{"compound": "Ni2O(SO4)", "space_group": "C2/m", "system": "at 300 K", "method": "r²SCAN+U", "phonon frequency below which 50% of the heat is carried [cm-1]": 57, "phonon frequency below which 90% of the heat is carried [cm-1]": 284}
{"compound": "Sr2CaRhO6", "space_group": "P2_1/c, #14", "system": "absolute temperature 600 K", "method": "r2SCAN", "phonon frequency below which 50% of the heat is carried [cm-1]": 53, "phonon frequency below which 90% of the heat is carried [cm-1]": 246}
{"compound": "NdPO4", "space_group": "P6222", "system": "at 300 K", "method": "r2SCAN", "phonon frequency below which 50% of the heat is carried [cm-1]": 58, "phonon frequency below which 90% of the heat is carried [cm-1]": 162}
{"compound": "Zn2TeSe", "space_group": "R3m, #160", "system": "absolute temperature 600 K", "method": "r²SCAN+rVV10", "phonon frequency below which 50% of the heat is carried [cm-1]": 41, "phonon frequency below which 90% of the heat is carried [cm-1]": 82}
{"compound": "Ga4CO4", "space_group": "Cmc2_1, #36", "system": "absolute temperature 300 K", "method": "r2SCAN", "phonon frequency below which 50% of the heat is carried [cm-1]": 59, "phonon frequency below which 90% of the heat is carried [cm-1]": 133}
{"compound": "BiTiRuO6", "space_group": "P312, #149", "system": "absolute temperature 300 K", "method": "r2SCAN", "phonon frequency below which 50% of the heat is carried [cm-1]": 61, "phonon frequency below which 90% of the heat is carried [cm-1]": 292}
{"compound": "brannerite-type MnV2O6", "space_group": "C2/m, #12", "system": "absolute temperature 300 K", "method": "r²SCAN+U", "phonon frequency below which 50% of the heat is carried [cm-1]": 109, "phonon frequency below which 90% of the heat is carried [cm-1]": 542}
{"compound": "KLiSi2O5", "space_group": "P2_1, #4", "system": "absolute temperature 600 K", "method": "r2SCAN", "phonon frequency below which 50% of the heat is carried [cm-1]": 153, "phonon frequency below which 90% of the heat is carried [cm-1]": 663}
{"compound": "BaMnIrO6", "space_group": "P312, #149", "system": "absolute temperature 300 K", "method": "r²SCAN+U", "phonon frequency below which 50% of the heat is carried [cm-1]": 60, "phonon frequency below which 90% of the heat is carried [cm-1]": 170}
{"compound": "LiZnPSe4", "space_group": "I-4, #82", "system": "absolute temperature 600 K", "method": "r²SCAN+rVV10", "phonon frequency below which 50% of the heat is carried [cm-1]": 32, "phonon frequency below which 90% of the heat is carried [cm-1]": 75}
{"compound": "1T-PdTe2", "system": "absolute temperature 300 K", "method": "r²SCAN+rVV10", "phonon frequency below which 50% of the heat is carried [cm-1]": 62, "phonon frequency below which 90% of the heat is carried [cm-1]": 97}
{"compound": "Ba2MnO3", "space_group": "C2/c, #15", "system": "absolute temperature 300 K", "method": "r²SCAN+U", "phonon frequency below which 50% of the heat is carried [cm-1]": 41, "phonon frequency below which 90% of the heat is carried [cm-1]": 126}